Simulation summary

Compound; Space group; observed; Method; Density [g/cm^3]; Cohesive energy of the solid [eV atom⁻¹]
MnGeN2; Pna21; density = 5.15 g/cm³ (MgGeN2 type, orthorhombic, hydrostatic displacement in CCl4); r2SCAN+rVV10; 5.50; 4.74